{"formula": "orthorhombic Si₂CO₆", "sg": "C222", "xc": "r2SCAN+D3(BJ)-ATM", "remark": "doubtful", "hole eff. mass (directional harmonic avg.) [mₑ]": 2.400}
{"formula": "thortveitite-type indium germanate", "case": "+2% strain applied along the [010] axis", "xc": "rev-vdW-DF2", "hole eff. mass (directional harmonic avg.) [mₑ]": 1.368}